Simulation summary

Calculations on Si on Ga's site next to interstitial O in β-Ga2O3 (C2/m) (charge 0, spin 1/2, on the Ga site with 4 O at a mean 1.84 Å, about C1 symmetry, nucleus: Ga with 6 O at 1.93 to 2.12 Å, 2.6 Å from the atom with the most spin) with DFT-HSE06 (remark: this charge is never the stable one; the isotropic part lacks core polarization) yield a ⁶⁹Ga principal hyperfine coupling constant (smallest in magnitude) of -20.4 MHz, a middle principal value of A(⁶⁹Ga) by magnitude of -21.1 MHz and a principal value of A(⁶⁹Ga) with the greatest magnitude of -22.3 MHz.